aqueous [Ga(C2H7NO)(C2H8NO)(OH)(H2O)2]³⁺, octahedral, singlet, ligand bound by 2 alcohol OH and 1 amine N, protonated at amine N and coordinated alcohol O ×2; ligand, in any protonation state: ethanolamine by ωB97M-V/SMD//B3LYP-D4 with no outer waters => E(HOMO) -11.348 eV, lowest unoccupied molecular orbital (LUMO) energy (state may be diffuse) 0.312 eV, implicit solvation energy -1695.5 kJ/mol, dipole moment about the center of mass 3.46 D